Simulation summary

P(SH)2⁺ + SH + 2e⁻ channel in electron ionization of gas-phase P(SH)3 by ωB97M-V//ωB97X-D3(BJ) (remark: not checked against measurements) → thermodynamic threshold energy at 0 K 9.91 eV
reaction WCl4(g) + e⁻ → WCl3(g) + Cl⁻(g) by PBE0-D3(BJ)//ωB97X-D3(BJ) (remark: not checked against measurements) → thermodynamic threshold energy at 0 K 0.32 eV
reaction WOCl2(g) + e⁻ → WOCl(g) + Cl⁻(g) by B2GP-PLYP-D3(BJ)//ωB97X-D3(BJ) (remark: not checked against measurements; a ground state's spin is unsure) → thermodynamic threshold energy at 0 K 1.20 eV
gas-phase dissociative electron attachment e⁻ + TaCl5(NHMe2) → TaCl4(NHMe2)⁻ + Cl by PBE0-D3(BJ)//ωB97X-D3(BJ) (remark: not checked against measurements) → thermodynamic threshold energy at 0 K 2.23 eV
gas-phase dissociative ionization e⁻ + MgCp(SH) → MgCp + SH⁺ + 2 e⁻ by ωB97M-V//ωB97X-D3(BJ) (remark: not checked against measurements) → thermodynamic threshold energy at 0 K 14.12 eV
reaction GeH3(OH)(g) + e⁻ → GeH2(OH)(g) + H⁻(g) by CCSD(T)//ωB97X-D3(BJ) (remark: not checked against measurements) → thermodynamic threshold energy at 0 K 2.84 eV
gas-phase dissociative ionization e⁻ + SiMe2Br2 → SiMe2Br + Br⁺ + 2 e⁻ by B2GP-PLYP-D3(BJ)//ωB97X-D3(BJ) (remark: not checked against measurements) → thermodynamic threshold energy at 0 K 15.78 eV
e + Ni(CO) → CO+ + Ni- + e (ion-pair production, gas phase) by B2GP-PLYP-D3(BJ)//ωB97X-D3(BJ) (remark: not checked against measurements; the double hybrid and the other functionals disagree) → thermodynamic threshold energy at 0 K 15.84 eV
gas-phase dissociative ionization e⁻ + HfCp(NH2)2 → HfCp(NH2) + NH2⁺ + 2 e⁻ by B2GP-PLYP-D3(BJ)//ωB97X-D3(BJ) (remark: not checked against measurements) → thermodynamic threshold energy at 0 K 15.55 eV
gas-phase ion-pair formation e⁻ + MoO2(OMe) → MoO2⁻ + OCH3⁺ (rearranged) + e⁻ by r2SCAN-D4//ωB97X-D3(BJ) (remark: not checked against measurements) → thermodynamic threshold energy at 0 K 9.82 eV
gas-phase dissociative electron attachment e⁻ + CrCp2 → CrCp + Cp⁻ by r2SCAN-D4//ωB97X-D3(BJ) (remark: not checked against measurements) → thermodynamic threshold energy at 0 K 2.34 eV
reaction SeOF(g) + e⁻ → SeF(g) + O⁻(g) by r2SCAN-D4//ωB97X-D3(BJ) (remark: not checked against measurements) → thermodynamic threshold energy at 0 K 3.13 eV